First-principles data

γ-InSe (R3m, no. 160), -3% uniaxial strain along [0001] by SevenNet-0+D3(BJ) (machine-learned potential) -> lowest optical phonon at the zone centre (negative if imaginary) 15.69 cm⁻¹
SnGePbSiO8 (Imm2) by GGA-PBEsol -> lowest optical phonon at the zone centre (negative if imaginary) 65.76 cm⁻¹